First-principles data

Mo3Mn3C (Fd-3m) by r2SCAN, Reuss's bound at 300 K → Reuss bulk modulus at 300 K by r2SCAN 171.5 GPa
rhombohedral Li₈As₂Te (R3̄m, No. 166) by DFT (r2SCAN) → bulk modulus 33 GPa
Pb5Zr2Ti3O15 (Cm) by DFT (r2SCAN) → formation energy -2.6 eV/atom
trigonal Sr₉Pb₃O₂ (P3̄m1, No. 164) by DFT (r2SCAN) → net magnetic moment 0.0 μB/atom
tetragonal MgTiN₂ (I4₁/amd, No. 141) by hybrid DFT (HSE06) → volume 10 Å³/atom
K2Nb3Cl9 (C2/m) by r2SCAN+rVV10 → formation energy -1.8 eV/atom
monoclinic Ca₅CrN₅ (C2/m, No. 12) by r2SCAN+rVV10 → volume 18 Å³/atom
orthorhombic Gd₇Ir₂Se₂(001) (Imm2, No. 44) by DFT (r2SCAN) → surface energy 0.8 J/m2
orthorhombic Ni₄SnGe₃ (Imm2, No. 44) by DFT (r2SCAN) → bulk modulus 145 GPa
InVO4 (Cmcm), temperature: 300, mass of: In, mass: 50.9 by Boltzmann equation in r2SCAN, with In's mass set to 50.9 → share of the lattice thermal conductivity that is tunnelling between modes at 300 K by the Boltzmann equation in r2SCAN, with one element's mass changed 2.42 %, share of the heat-carrying phonons' scattering that is by four-phonon collisions at 300 K by the Boltzmann equation in r2SCAN, with one element's mass changed 6.7 %, free path beyond which half of the heat is carried at 300 K by the Boltzmann equation in r2SCAN, with one element's mass changed 49.8 nm, lattice thermal conductivity along a at 300 K by the Boltzmann equation in r2SCAN, with one element's mass changed 16.24 W/(m K), lattice thermal conductivity along b at 300 K by the Boltzmann equation in r2SCAN, with one element's mass changed 10.74 W/(m K), lattice thermal conductivity along c at 300 K by the Boltzmann equation in r2SCAN, with one element's mass changed 12.95 W/(m K)
monoclinic ZrNi₃Zn₉ (C2/m, No. 12) by DFT (r2SCAN) → phonon-limited resistivity at 300 K along the best direction in r2SCAN, with any correction for spin-orbit coupling 24.20 μΩ cm
orthorhombic Li₃MoN₃ (Cmc2₁, No. 36) by hybrid DFT (HSE06) → net magnetic moment 0.0 μB/atom